rhombohedral NiMg4O5 (R-3m) was studied in r2SCAN+U, where its calculated minimum direct band gap equals 4.47 eV. Within r2SCAN meta-GGA, Ca2HfO4 (Pbam) is found to have a V/N of 13 Å3/atom. monoclinic Mn2MgCaO4 (Pc) was studied in HSE06, on the structure from r2SCAN, where its ε_inf equals 3.42. Li2AgCu3O6 (C2/m) was studied in r2SCAN+U, where its density equals 5.58 g/cc and its energy above the convex hull of competing phases equals 34 meV/atom. Within r2SCAN+rVV10, monoclinic Ga4In6Te25 (C2/m) is found to have a total magnetic moment per atom of 0.0 μB/atom. Within HSE06 hybrid DFT, tetragonal MnCs3Br5 (I4/mcm) is found to have a birefringence at 193 nm from the HSE06 band structure of 0.083 and a refractive index n at 193 nm from the HSE06 band structure of 2.22. CaPt2Si2 (I4/mmm) was studied in r2SCAN meta-GGA, where its total magnetic moment per atom equals 0.0 μB/atom. Within r2SCAN meta-GGA, Mn2Fe3Al3 (C2/m) is found to have a total magnetic moment per atom of 1.5 μB/atom. ScCu2Al (Fm-3m) (spin-orbit: if heavy) was studied in phonons alone in r2SCAN, at 300 K, where its phonon-limited electrical resistivity at 300 K (r2SCAN, including any spin-orbit correction) equals 13.41 μΩ·cm and its r2SCAN electron mean free path at 300 K, including any spin-orbit correction equals 10.2 nm. Within r2SCANh, MgTiMoO6 (P21212) is found to have a V/N of 11 Å3/atom. KInSn2Ge3 (Cmc21) was studied in r2SCAN meta-GGA, where its E_f equals -0.1 eV per atom. rhombohedral WSnZnBaO6 (R3m) was studied in r2SCAN meta-GGA, where its density equals 7.28 g/cc and its energy of cohesion equals 5.39 eV per atom. orthorhombic Ta2Ge (Pnma) was studied in r2SCAN meta-GGA, where its E_f equals -0.4 eV per atom. Mg5Al6O14 (C2/m) (compare: mixture) was studied in DFT-LDA, where its DFT-LDA atomic volume equals 9.16 Å3/atom and its LDA formation energy equals -3.251 eV per atom. Within HSE06 hybrid DFT, orthorhombic PtCdCu2O4 (Cmmm) (temperature: 300) is found to have a HSE06 four-phonon scattering fraction for heat-carrying modes at 300 K of 12 % and a phonon MFP at 50% of cumulative κL at 300 K from the HSE06 Boltzmann transport equation of 64.2 nm. Within r2SCAN+U, YTiO3 (P-1) is found to have a density of 4.86 g/cc and an energy above the convex hull of competing phases of 102 meV/atom.